According to MACE-MPA-0 (machine-learned potential), Co$_2$PtNi$_2$Al$_5$ (P4/mmm) has a volume of 12 Å³ per atom.